With ωB97X-D3(BJ), we obtain for a reaction intermediate of ScCl3 + Ga(CH3)3 → Sc(CH3)Cl2 + Ga(CH3)2Cl (ligand exchange, gas phase) (singlet, with both the old and the new bonds) a Ga-Cl distance (bond that the reaction forms) of 2.46 Å and a Ga-Cl Mayer bond order (bond that the reaction forms) of 0.34.